{"formula": "PbGeAsO₆", "sg": "#149", "xc": "r2SCAN+rVV10", "elastic shear modulus [GPa]": 75, "tensile modulus [GPa]": 192}
{"formula": "KPb4LaSe6", "sg": "I41/amd", "xc": "r2SCAN+rVV10", "elastic shear modulus [GPa]": 24, "tensile modulus [GPa]": 62}
{"formula": "Pd₂P₃S", "sg": "#4", "xc": "r2SCAN+rVV10", "elastic shear modulus [GPa]": 65, "tensile modulus [GPa]": 168}
{"formula": "HgKCsGeTe₄", "sg": "#15", "xc": "r2SCAN+rVV10", "elastic shear modulus [GPa]": 5, "tensile modulus [GPa]": 13}
{"formula": "Ge₅Te₄I", "sg": "#166", "xc": "r2SCAN+rVV10", "elastic shear modulus [GPa]": 15, "tensile modulus [GPa]": 41}
{"formula": "Bi₂CaO₆", "sg": "#136", "xc": "r²SCAN", "elastic shear modulus [GPa]": 58, "tensile modulus [GPa]": 150}
{"formula": "SnZrTl₃Se₄I", "sg": "#4", "xc": "r2SCAN+rVV10", "elastic shear modulus [GPa]": 9, "tensile modulus [GPa]": 24}
{"formula": "Os₃MoB₄", "sg": "#187", "xc": "r²SCAN", "elastic shear modulus [GPa]": 230, "tensile modulus [GPa]": 567}
{"formula": "terbium orthoferrite", "sg": "#161", "xc": "r2SCAN+U", "elastic shear modulus [GPa]": 73, "tensile modulus [GPa]": 190}
{"formula": "RuCuO₂", "sg": "#11", "xc": "r2SCAN+U", "elastic shear modulus [GPa]": 41, "tensile modulus [GPa]": 114}
{"formula": "Ni₃BaO₆", "sg": "#12", "xc": "r²SCAN", "elastic shear modulus [GPa]": 50, "tensile modulus [GPa]": 131}
{"formula": "ordered PdI₁.₅Br₀.₅", "sg": "#81", "xc": "r²SCAN", "elastic shear modulus [GPa]": 6, "tensile modulus [GPa]": 17}
{"formula": "W₃Se₂S₄", "sg": "#164", "xc": "r2SCAN+D4", "elastic shear modulus [GPa]": 40, "tensile modulus [GPa]": 96}
{"formula": "ordered Mg₀.₂Zn₀.₈S", "sg": "#44", "xc": "r2SCAN+rVV10", "elastic shear modulus [GPa]": 31, "tensile modulus [GPa]": 82}
{"formula": "SrSb2Te8Se2", "sg": "C2221", "xc": "r²SCAN", "elastic shear modulus [GPa]": 10, "tensile modulus [GPa]": 24}
{"formula": "Co₆CaO₁₂", "sg": "#15", "xc": "r2SCAN+U", "elastic shear modulus [GPa]": 43, "tensile modulus [GPa]": 100}
{"formula": "CaTiTa3V2Co2Ru4Sb7", "sg": "R3m", "xc": "GGA-PBEsol", "elastic shear modulus [GPa]": 58, "tensile modulus [GPa]": 151}
{"formula": "AlBe₉Co₂", "sg": "#115", "xc": "r²SCAN", "elastic shear modulus [GPa]": 154, "tensile modulus [GPa]": 348}
{"formula": "ordered BeSe₀.₈S₀.₂", "sg": "#82", "xc": "r2SCAN+rVV10", "elastic shear modulus [GPa]": 60, "tensile modulus [GPa]": 145}
{"formula": "Fe₂Sr₃TeO₉", "sg": "#164", "xc": "r2SCAN+U", "elastic shear modulus [GPa]": 79, "tensile modulus [GPa]": 201}
{"formula": "B1 tantalum carbide", "xc": "r²SCAN", "elastic shear modulus [GPa]": 232, "tensile modulus [GPa]": 567, "lab value": "shear modulus = 220 GPa (B1, 300 K), Young's modulus = 540 GPa"}
{"formula": "Mo2AlGe3", "sg": "P4mm", "xc": "r²SCAN", "elastic shear modulus [GPa]": 130, "tensile modulus [GPa]": 313}
{"formula": "V₃Hf₄C₃Cl₇F", "sg": "#156", "xc": "r²SCAN", "elastic shear modulus [GPa]": 22, "tensile modulus [GPa]": 54}
{"formula": "Sc₂AgLiS₄", "sg": "#74", "xc": "r2SCAN+rVV10", "elastic shear modulus [GPa]": 35, "tensile modulus [GPa]": 91}